InGaZnO<sub>4</sub> quenched into the amorphous state at 270 K ps⁻¹, Ga atom (bonded to 4 O at 1.87 to 1.93 Å), undefected host, quenched structure no. 8 by HSE06 on r2SCAN geometries (remark: such values missed their lab check; a learned potential made the glass) → ⁷¹Ga quadrupolar coupling constant C_Q -24.9 MHz
Ga<sub>2</sub>O<sub>3</sub> in the amorphous state, Ga atom (bonded to 4 O and 1 H; to 5 O without the defect; 1.92 Å from the defect) at an O vacancy holding one H (charge +1; as H on metal; the missing O was bonded to 4 Ga; nearest metals Ga at 1.8 Å, Ga at 2.1 Å, Ga at 2.2 Å, Ga at 2.3 Å and Ga at 3.4 Å) by HSE06 on r2SCAN geometries (remark: such values missed their lab check; a learned potential made the glass) → ⁷¹Ga quadrupolar coupling constant C_Q 15.3 MHz